Calculated properties

* HfPtSi (Pnma, no. 62), Sn_Si defect, 1 out of 8: PBEsol substitution energy E_sub 1.81 eV
* (11-20)-oriented Ti4InGeC2 surface (P-6m2, no. 187), 4.6 Å thin film: SevenNet-0 (machine-learned potential) surface energy γ 1.86 J/m2
* Cd4ZnSeTe4 (Cm), neutral Cd vacancy (site 2 of 4), 30-atom cell, from the pure elements: HSE06 (remark: doubtful: it includes the strain energy of another functional's geometry) formation energy E_f 3.53 eV
* Ba7Bi3O2 (I4/mmm, no. 139), N_i (q = 0) defect, vs. pure elements, 24 atoms/cell: PBEsol formation energy E_f -0.01 eV
* Li4Zn2SiGeS8 (C2, no. 5): SevenNet-l3i5 (machine-learned potential) transverse sound velocity vt of the polycrystalline aggregate 2.702 km s⁻¹, Debye temperature from elastic constants 330.1 K
* In4GaAl3N8 (Cm), neutral Ga-on-Al antisite (site 1 of 3), 32-atom cell, from the pure elements: SevenNet-l3i5+D3(BJ) (machine-learned potential) formation energy E_f 1.76 eV
* Pb7SnS4Se4 (P2/m, no. 10), V_Se (q = 0) defect, simulation box of 32 atoms: HSE06 calculated HOMO-LUMO gap 0.024 eV
* BaSrRhGe (R3m, no. 160), Hf_Sr defect, 1 out of 7: r2SCAN average DOS within approximately ±0.4 eV of the Fermi level 0.851 states/eV per atom
* Si (Ia-3), Cr substituting for Si, 1 in 64: r²SCAN+rVV10 (remark: doubtful: the moment doesn't fit the electron count, so bands are partly filled on this k-mesh) total spin moment ms of the cell 2.5 Bohr magnetons, max. atomic spin moment ms 2.809 Bohr magnetons
* Fr2CdSe2 (Ibam, no. 72), Hg_Cd defect, 1 out of 6: r²SCAN+D4 (remark: doubtful: it includes the strain energy of another functional's geometry) substitution energy E_sub 0.94 eV
* L12 TaRh3, Ag_Ta defect, 1 out of 8: OFR2 (remark: doubtful: it includes the strain energy of another functional's geometry) substitution energy E_sub 3.51 eV
* MgLa2Zn4In3 (C222, no. 21): HSE06 average DOS within approximately ±0.4 eV of the Fermi level 0.315 states/eV per atom
* MgVI4, neutral I vacancy (next to 2 Mg and 1 V) in a sheet, 36-atom cell, from the pure elements: r2SCAN formation energy E_f 3.45 eV
* La4Ir2Rh (C2/m, no. 12): PET-OMat-S (machine-learned potential) VRH shear modulus G 16.25 GPa, Hill-averaged Young's modulus 44.31 GPa, Voigt-Reuss-Hill Poisson ratio ν_VRH 0.363, longitudinal sound velocity vl (polycrystalline) 2.979 km s⁻¹, transverse sound velocity vt of the polycrystalline aggregate 1.381 km s⁻¹, Debye temperature from elastic constants 150.7 K
* BaSrGeO4 (P21/m): MACE-MPA-0 (machine-learned potential) VRH shear modulus G 16.11 GPa, Hill-averaged Young's modulus 43.66 GPa, Voigt-Reuss-Hill Poisson ratio ν_VRH 0.355
* Ta5Te2, Nb_Ta defect (next to 13 Ta and 1 Te) in a sheet, 1 out of 20: HSE06 substitution energy E_sub -0.03 eV